## CuPt-ordered Ga0.5Al0.5As (R3m, #160), Mg-on-Al substitution, sublattice concentration 1/7
PW91 results
remark: doubtful: it includes the strain energy of another functional's geometry
substitution energy: 0.9 eV

## rhombohedral BaTiO3, Rb-on-Ba substitution, biaxial ε∥ = -1.6% on (0001), doping level 1/7
PET-MAD-S 1.6 (machine-learned potential) results
substitution energy: 4.1 eV